Calculated properties

We ran TASK on H at an interstitial site near the interface between (001)-oriented silicon and its SiO2 overlayer in model 2 (1.1 Å into Si, measured from interface 1, 2 Si bonds (q = +1), 1 Si bonds (q = -1)) (remark: one site in one model; includes a wider rearrangement of the stack; its depth differs with its charge; the same calculation in HSE06 missed its lab check) and found that its Hubbard U of the defect level, U_eff, with q = 0 as the middle charge state is -0.02 eV.
We ran HISS on a Si vacancy near the interface in a HfO2/SiO2/Si(110) stack (6.5 Å into the Si from interface 4, the lower (110) face of Si against SiO2, at a site bonded to 4 Si) (remark: one site in one model; a nearby site is lower; a lower state of another sort isn't counted; the same calculation in HSE06 missed its lab check) and found that its Hubbard U of the defect level, U_eff, with q = +1 as the middle charge state is 0.44 eV, its Hubbard U of the defect level, U_eff, with q = 0 as the middle charge state is 0.54 eV and its Hubbard U of the defect level, U_eff, with q = -1 as the middle charge state is 0.34 eV.
We ran HSE06 on an O vacancy near the interface of orthorhombic Hf0.5Zr0.5O2(100) on amorphous Al2O3 (5.1 Å into the amorphous Al2O3 from interface 1, at a site bonded to 3 Al) (remark: one site in one model; a nearby site is lower; a lower state of another sort isn't counted; a lower structure may be missing; this method missed its lab check) and found that its Hubbard U of the defect level, U_eff, with q = +1 as the middle charge state is -0.30 eV.
When model 3 of an O vacancy near the interface of SiO2 on polar 4H-SiC faces (4H-SiC(000-1)/a-SiO2, C face, interface 2, 5.2 Å into a-SiO2, site coordinated by 2 Si) is calculated with r2SCAN (remark: one site in one model; not converged with the cell's size; the same calculation in HSE06 missed its lab check), the Hubbard U of the defect level, U_eff, with q = +1 as the middle charge state is -0.90 eV.
When interstitial O near the Al2SiO5/GaN(0001) interface (d = 4.6 Å into a-Al2SiO5 from interface 2 (GaN N face (000-1) / Al2SiO5), 2×Al + 1×O in the 0 state, 2×Al in the -2 state) is calculated with r2SCAN (remark: one site in one model; includes a wider rearrangement of the stack; the defect moves or rebonds away from this site; its depth differs with its charge; the same calculation in HSE06 missed its lab check), the Hubbard U of the defect level, U_eff, with q = -1 as the middle charge state is -0.26 eV.
When Sb on Si's site near the interface of SiO2 on Si0.75Ge0.25(001) strained to Si (a-SiO2 side, 1.7 Å from interface 1, site with 4 O nearest neighbors) is calculated with r2SCAN (remark: one site in one model; includes a wider rearrangement of the stack; the same calculation in HSE06 missed its lab check), the Hubbard U of the defect level, U_eff, with q = 0 as the middle charge state is 0.63 eV.
When the Ga_Si defect near the interface of Si3N4 with the polar faces of Al0.25Ga0.75N (2.8 Å into the amorphous Si3N4 from interface 2, the N face, (000-1), of Al0.25Ga0.75N against Si3N4, at a site bonded to 4 N) is calculated with HISS (remark: one site in one model; involves a charge at which the stack's own anions bond to each other; not converged with the cell's size; the same calculation in HSE06 missed its lab check), the Hubbard U of the defect level, U_eff, with q = 0 as the middle charge state is -0.81 eV.
When Ga vacancy near the pseudomorphic Al0.25Ga0.75N/GaN(0001) interface (GaN side of interface 2, the N-face (000-1) of GaN facing Al0.25Ga0.75N, 4.2 Å in, 4 N neighbours) is calculated with HSE06 (remark: one site in one model; the defect moves or rebonds away from this site; a broken-symmetry spin state; this method missed its lab check), the Hubbard U of the defect level, U_eff, with q = +1 as the middle charge state is -0.23 eV.
When a near-interface V_Ga at HfO2/GaAs(110) (depth 5.0 Å in GaAs from interface 2, the lower (110) GaAs face in contact with HfO2, bonded to 4 As) is calculated with HSE06 (remark: one site in one model; the defect moves or rebonds away from this site; a broken-symmetry spin state; this method missed its lab check), the Hubbard U of the defect level, U_eff, with q = 0 as the middle charge state is -0.55 eV and the Hubbard U of the defect level, U_eff, with q = -1 as the middle charge state is 0.09 eV.
When interstitial oxygen near the interface between amorphous ZrO2 and the underlying amorphous Al2O3 (4.3 Å into amorphous ZrO2 from interface 1, bonded to 1 O + 2 Zr at charge +2 and to 3 Zr at charge -2) is calculated with TASK (remark: one site in one model; includes a wider rearrangement of the stack; the defect moves or rebonds away from this site; its depth differs with its charge; the same calculation in HSE06 missed its lab check), the Hubbard U of the defect level, U_eff, with q = +1 as the middle charge state is -0.02 eV.
We ran r2SCAN on a near-interface V_Ga for SiO2 on polar-face GaN (GaN side of interface 2, the N-face (000-1) of GaN facing SiO2, 3.9 Å in, 4 N neighbours) (remark: one site in one model; not converged with the cell's size; an unsure charge correction; the same calculation in HSE06 missed its lab check) and found that its Hubbard U of the defect level, U_eff, with q = -2 as the middle charge state is 0.34 eV.
We ran r2SCAN on molecular O2 at an interstitial site in a-In-Ga-O (In:Ga atomic ratio 3:1) (at a void-edge site hosting molecular O2 (S = 1) at q = 0, neither O coordinated to a metal) (remark: a learned potential made the glass; not checked against measurements, and a related check on crystals missed; one site in one model) and found that its effective electron correlation energy (U) is 0.08 eV.
When interstitial gallium near the interface between amorphous Al2O3 and the underlying amorphous InGa3Zn2O8 (1.3 Å into the amorphous InGa3Zn2O8 from interface 1, bonded to 4 O at charge +3, bonded to 1 Ga + 3 O at charge +1) is calculated with TASK (remark: one site in one model; includes a wider rearrangement of the stack; the defect moves or rebonds away from this site; not converged with the cell's size; an unsure charge correction; the same calculation in HSE06 missed its lab check), the Hubbard U of the defect level, U_eff, with q = +2 as the middle charge state is -2.24 eV.
When a Si vacancy near the interface of Al2O3 on 4H-SiC(0001) (0.8 Å into the 4H-SiC from interface 1, the Si face, (0001), of 4H-SiC against Al2O3, at a site bonded to 3 C + 1 O) is calculated with r2SCAN (remark: one site in one model; the defect moves or rebonds away from this site; includes a wider rearrangement of the stack; a broken-symmetry spin state; the same calculation in HSE06 missed its lab check), the Hubbard U of the defect level, U_eff, with q = 0 as the middle charge state is -0.93 eV and the Hubbard U of the defect level, U_eff, with q = -1 as the middle charge state is 0.61 eV.
When sulfur on the oxygen site near the a-HfO2/1L-MoS2 interface (a-HfO2 side, 1.4 Å from interface 2, site with 3 Hf nearest neighbors) is calculated with r2SCAN+rVV10 (remark: one site in one model; includes a wider rearrangement of the stack; the same calculation in HSE06 missed its lab check), the Hubbard U of the defect level, U_eff, with q = +1 as the middle charge state is -1.53 eV.
We ran r2SCAN on interstitial H near the interface of amorphous SiO2 on β-Ga2O3(010) (3.4 Å into the amorphous SiO2 from interface 1, bonded to 1 O at charge +1, bonded to 1 Si at charge -1) (remark: one site in one model; its depth differs with its charge; the same calculation in HSE06 missed its lab check) and found that its Hubbard U of the defect level, U_eff, with q = 0 as the middle charge state is -3.19 eV.
We ran r2SCAN on a-InGaZnO (In:Ga:Zn = 3:1:1) with one O atom replaced by N (mean across sites) (remark: a learned potential made the glass; not checked against measurements, and a related check on crystals missed; a single hole may be bound too weakly) and found that its effective electron correlation energy (U) is 0.19 eV.
When interstitial oxygen near the interface between amorphous La2O3 and the underlying amorphous SiO2 (4.4 Å from interface 1 in the amorphous La2O3 layer, with 2 La and 1 Si nearest neighbors at charge +2 versus 2 La and 1 Si at charge -2) is calculated with TASK (remark: one site in one model; includes a wider rearrangement of the stack; the defect moves or rebonds away from this site; its depth differs with its charge; the same calculation in HSE06 missed its lab check), the Hubbard U of the defect level, U_eff, with q = -1 as the middle charge state is -0.98 eV.
When oxygen vacancy near the HfO2/GaN(0001) interface (depth 2.1 Å in a-HfO2 from interface 2 with the N face (000-1) of GaN, site with 3 Hf neighbours) is calculated with HSE06 (remark: one site in one model; a lower structure may be missing; this method missed its lab check), the Hubbard U of the defect level, U_eff, with q = +1 as the middle charge state is 0.37 eV.
When O-vacancy defect near the interface of an amorphous La2O3 film on amorphous HfO2 (a-La2O3 side, 5.8 Å from interface 2, site with 4 La nearest neighbors) is calculated with TASK (remark: one site in one model; includes a wider rearrangement of the stack; not converged with the cell's size; a lower structure may be missing; the same calculation in HSE06 missed its lab check), the Hubbard U of the defect level, U_eff, with q = +1 as the middle charge state is 0.88 eV.
When interstitial H near the interface of orthorhombic HfO2(100) on amorphous SiO2 (1.8 Å into the amorphous SiO2 from interface 1, bonded to 1 O at charge +1, bonded to 1 Si at charge -1) is calculated with HISS (remark: one site in one model; the H stays a proton, with its electrons on the stack's own atoms; the same calculation in HSE06 missed its lab check), the Hubbard U of the defect level, U_eff, with q = 0 as the middle charge state is -2.88 eV.
We ran r2SCAN+rVV10 on a near-interface V_W in a-HfO2/1L WS2 (depth 3.1 Å in the WS2 monolayer from interface 2, 6 S neighbours) (remark: one site in one model; the carrier is trapped on other atoms nearby; the same calculation in HSE06 missed its lab check) and found that its Hubbard U of the defect level, U_eff, with q = -1 as the middle charge state is 0.51 eV and its Hubbard U of the defect level, U_eff, with q = -2 as the middle charge state is 0.51 eV.
When V_O near the interfaces of a ZrO2/SiO2 bilayer on Si(001) (0.1 Å into the amorphous ZrO2 from interface 3, the second SiO2/ZrO2 interface, bonded to 1 silicon and 2 zirconium atoms) is calculated with HISS (remark: one site in one model; a lower structure may be missing; the same calculation in HSE06 missed its lab check), the Hubbard U of the defect level, U_eff, with q = +1 as the middle charge state is -1.81 eV.
We ran r2SCAN on W_Si near the SiO2/Si3N4 interface (a-SiO2 side, 1.2 Å from interface 2, local coordination 1 N + 3 O) (remark: one site in one model; includes a wider rearrangement of the stack; the same calculation in HSE06 missed its lab check) and found that its Hubbard U of the defect level, U_eff, with q = 0 as the middle charge state is 1.52 eV.
When an O vacancy near the o-HfO2(100)/a-Al2O3 interface (a-Al2O3 side, 1.3 Å from interface 1, site with 3 Al nearest neighbors) is calculated with r2SCAN (remark: one site in one model; includes a wider rearrangement of the stack; not converged with the cell's size; a lower structure may be missing; the same calculation in HSE06 missed its lab check), the Hubbard U of the defect level, U_eff, with q = +1 as the middle charge state is -1.00 eV.
We ran TASK on H_i in the interface region of Al2O3 on As-terminated GaAs(001) (7.3 Å into the GaAs from interface 2, the lower As-terminated (001) face of GaAs against Al2O3, bonded to 1 As + 1 Ga at charge +1, bonded to 1 Ga at charge -1) (remark: one site in one model; its depth differs with its charge; the same calculation in HSE06 missed its lab check) and found that its Hubbard U of the defect level, U_eff, with q = 0 as the middle charge state is -0.56 eV.
When nitrogen incorporated in place of oxygen in an amorphous Ga-Zn-O network (Ga-to-Zn ratio of 1 to 1) (at an O site with original Ga–O bond lengths of 1.85, 1.86 and 1.87 Å) is calculated with HISS (remark: a learned potential made the glass; not checked against measurements, and a related check on crystals missed; a single hole may be bound too weakly; one site in one model), the effective electron correlation energy (U) is 0.54 eV.
When interstitial In near the interface of amorphous HfO2 on amorphous In3GaZn2O8 (1.0 Å into the amorphous HfO2 from interface 1, bonded to 4 O at charge +3, bonded to 1 In + 3 O at charge +1) is calculated with HSE06 (remark: one site in one model; includes a wider rearrangement of the stack; not converged with the cell's size; this method missed its lab check), the Hubbard U of the defect level, U_eff, with q = +2 as the middle charge state is -0.81 eV.
When P vacancy near the pseudomorphic In0.5Ga0.5As/InP(001) interface (2.3 Å into the InP from interface 1, site bonded to 4 In) is calculated with TASK (remark: one site in one model; the same calculation in HSE06 missed its lab check), the Hubbard U of the defect level, U_eff, with q = +2 as the middle charge state is -0.53 eV, the Hubbard U of the defect level, U_eff, with q = +1 as the middle charge state is 1.30 eV and the Hubbard U of the defect level, U_eff, with q = 0 as the middle charge state is -0.16 eV.
We ran HISS on interstitial O in amorphous In-Ga-Zn oxide (In:Ga:Zn = 2:1:2) (at a site where it rests at charge 0 as a peroxide ion, with O bonded to Zn at 2.10 Å, In at 2.20 Å, In at 2.23 Å, and O bonded to In at 2.30 Å, In at 2.41 Å, In at 2.44 Å) (remark: a learned potential made the glass; not checked against measurements, and a related check on crystals missed; a single hole may be bound too weakly; one site in one model) and found that its effective electron correlation energy (U) is -1.49 eV.
We ran HSE06 on an O-vacancy defect near the SiO2/Si0.25Ge0.75(001) interface, Si0.25Ge0.75 strain-free (a-SiO2 side, 2.9 Å from interface 2, site with 2 Si nearest neighbors) (remark: one site in one model; this method missed its lab check) and found that its Hubbard U of the defect level, U_eff, with q = +1 as the middle charge state is -2.81 eV.
When an interstitial O2 molecule in amorphous In-Ga-Zn oxide (In:Ga:Zn = 1:1:2) (at a site beside a void where it rests at charge 0 as a triplet O2 molecule, with O bonded to no metal, and O bonded to no metal) is calculated with HISS (remark: a learned potential made the glass; not checked against measurements, and a related check on crystals missed; one site in one model; includes a lasting rearrangement of the glass), the effective electron correlation energy (U) is -0.18 eV.